First-principles data

Co₈Ag (I4/mmm); PBEsol+SOC; magnetic moment per atom: 1.49 μ_B/atom